First-principles data

the (101) surface of anatase (I41/amd) TiO2 (with water at a chemical potential of -1.0 eV from a free molecule's energy at 0 K, lowest termination found) was studied in r2SCAN+rVV10 (remark: not checked against measurements), where its water coverage equals 2.6 H2O per nm².

the (0001) surface of wurtzite (P63mc) AlN (with water at a chemical potential of -1.5 eV from a free molecule's energy at 0 K, lowest termination found, mean of both sides, with OH⁻ added on the polarization's positive face and H⁺ added on its negative one) was studied in r2SCAN+rVV10 (remark: not checked against measurements), where its water coverage equals 4.5 H2O per nm².

the (100) surface of antipolar orthorhombic (Pbca) ZrO2 (long axis a, with water at a chemical potential of -1.5 eV from a free molecule's energy at 0 K, lowest termination found) was studied in r2SCAN+rVV10 (remark: not checked against measurements), where its water coverage equals 7.5 H2O per nm².

Within r2SCAN+rVV10, the (010) face of HfO2 in the polar o-phase (Pca2_1) (polar axis c, with water at a chemical potential of -1.0 eV from a free molecule's energy at 0 K, lowest termination found) (remark: not checked against measurements) is found to have a water coverage of 7.6 H2O per nm².

the (001) face of Hf0.5Zr0.5O2 in the polar o-phase (Pca2_1) (polar axis c, with water at a chemical potential of -1.0 eV from a free molecule's energy at 0 K, lowest termination found, mean of both sides, with H⁺ taken off on the polarization's positive face and H⁺ added on its negative one) was studied in r2SCAN+rVV10 (remark: not checked against measurements), where its water coverage equals 7.6 H2O per nm².

the (100) surface of cubic (fluorite, Fm-3m) CeO2 (with water at a chemical potential of -1.0 eV from a free molecule's energy at 0 K, lowest termination found) was studied in r2SCAN+rVV10 (remark: not checked against measurements), where its water coverage equals 6.8 H2O per nm².

the (001) surface of θ (C2/m) Al2O3 (with water at a chemical potential of -1.0 eV from a free molecule's energy at 0 K, lowest termination found) was studied in r2SCAN+rVV10 (remark: not checked against measurements), where its water coverage equals 5.9 H2O per nm².